DFT results

r2SCAN+rVV10 run on FeTeBr₇ (space group P1, no. 1) finished: calculated density = 4.19 g/cm^3, formation energy with respect to competing phases = 4 meV atom⁻¹, cohesive energy of the solid = 2.50 eV per atom
r2SCAN+U run on Na₄Fe₅O₁₀ (space group P1̄, no. 2) finished: volume per atom = 11.1 Å³ per atom